Calculated properties

Compound, Symmetry, Case, Method, Remark, Result
LaZr2Ir2, I4/mmm, "neutral Zr-site vacancy, 25-atom cell", HSE06, -, density of states within about 0.4 eV of the Fermi energy 0.698 states/eV per atom
FrPbSb, C2/m, -, HSE06, -, density of states within about 0.2 eV of the Fermi energy 0.103 states/eV per atom
MoCuAl2, P4/mmm, "neutral Mo on the Cu site, 32-atom cell, from the pure elements", HSE06, doubtful: it includes the strain energy of another functional's geometry, defect formation enthalpy ΔHf 1.69 eV
LaCr2P2, I4/mmm, -, rMS-RPBEl, -, density of states within about 0.2 eV of the Fermi energy 0.834 states/eV per atom; degree of spin polarisation around EF 36.58 %; largest single-site spin moment (m_max) 1.245 μB
YAuSi, Pnma, "neutral interstitial H, 24-atom cell", HSE06, -, density of states within about 0.4 eV of the Fermi energy 0.276 states/eV per atom
Na2LaYTe3S, Pm, -, PBEsol, -, crystal density 4.749 g/cm³; average nearest-neighbor distance 2.974 Å; unit-cell parameter a 7.559 Å; length of lattice vector b 4.363 Å; c 7.676 Å; angle β between the conventional lattice vectors a and c 108.0 degrees
Rb2OsF2Br4, C2/m, "substitutional Ta on the Os site, 1 in 4", LDA+U, "doubtful: the moment doesn't fit the electron count, so bands are partly filled on this k-mesh", calculated widest DOS gap near the Fermi level EF 0.357 eV; calculated energy gap between occupied and unoccupied states 0.000 eV
SrIrSi, P4/nmm, "(100) surface, 6.1 Å film", PBEsol, -, surface formation energy 1.23 J m⁻²
Ca2PtNiN, P4/mmm, -, SG4, -, density of states within about 0.4 eV of the Fermi energy 0.396 states/eV per atom
CaMgP2Se6, R3, "2D sheet, 2 layers", r2SCAN+rVV10, -, calculated smallest direct gap 2.469 eV
Ba3Al2Sn2, Immm, "(100) surface plane, 6.9 Å film", PBEsol, -, workfunction 2.78 eV
In3GaTe4, Cmmm, "substitutional Pb on the Ga site, 1 in 4", r2SCAN, -, density of states within about 0.4 eV of the Fermi energy 0.410 states/eV per atom
Cs7NaTe8, Cm, -, PET-OMat-S+D3(BJ) (machine-learned potential), -, GH 7.25 GPa; Young's modulus (Voigt–Reuss–Hill average) 18.42 GPa; maximum zone-centre vibrational frequency of the computational cell 169.1 cm^-1; NaTe–CsTe mixing energy (Pbam endmembers as reference) 25.31 meV/atom; polycrystalline Poisson's ratio ν (Hill average) 0.271; longitudinal sound speed in the polycrystalline material 2.189 km/s
Au4In7Bi, P-43m, "substitutional Zn on the In site (site 1 of 3), 1 in 14", PBEsol, -, density of states within about 0.4 eV of the Fermi energy 0.339 states/eV per atom
NbCr2Se6, C2/m, -, rVV10, -, E_form -0.55 eV per atom
K2VFCl4, P4/mmm, -, r2SCAN, -, unit-cell parameter a 7.261 Å; c 3.883 Å
CrPd2Au, P4/mmm, "substitutional Mo on the Cr site, 1 in 8", PBEsol, -, density of states within about 0.4 eV of the Fermi energy 0.820 states/eV per atom; degree of spin polarisation around EF 74.59 %; net magnetic moment of the simulation cell (spin only) 25.76 μB; largest single-site spin moment (m_max) 3.369 μB
Cu4InSn2Bi, Pmm2, -, r2SCAN, -, density of states within about 0.4 eV of the Fermi energy 0.321 states/eV per atom; GH 35.44 GPa; Young's modulus (Voigt–Reuss–Hill average) 93.29 GPa; Cu4Sn3Bi–Cu4In3Bi mixing energy (Pmm2 endmembers as reference) -10.94 meV/atom; polycrystalline Poisson's ratio ν (Hill average) 0.316; longitudinal sound speed in the polycrystalline material 3.868 km/s
Ba2VS4, P2_1/m, "substitutional Cr on the vanadium site, 1 in 4", PBEsol, -, density of states within about 0.4 eV of the Fermi energy 0.397 states/eV per atom; degree of spin polarisation around EF 84.25 %; net magnetic moment of the simulation cell (spin only) 5 μB; largest single-site spin moment (m_max) 1.934 μB
Yb2ZnS2Te2O14, P-1, "substitutional Y on the Yb site, 1 in 4", PBEsol, doubtful, calculated energy gap between occupied and unoccupied states 0.000 eV
FePd8, I4/mmm, -, MEAM (force field), -, average volume per atom 14.5 Å^3/atom
Cu2SnS2Se, Cmc2_1, "(110) surface plane, 11.6 Å film", PBEsol, -, valence band maximum below the vacuum level 4.90 eV
Ba3LaFe2O9, P-3m1, "neutral Ba-site vacancy (9-fold site), 30-atom cell, from the pure elements", r2SCAN, doubtful, defect formation enthalpy ΔHf 7.98 eV
MoAl5, P6322, "Bi substituting for Mo, 1 in 8", HSE06, -, density of states within about 0.4 eV of the Fermi energy 0.254 states/eV per atom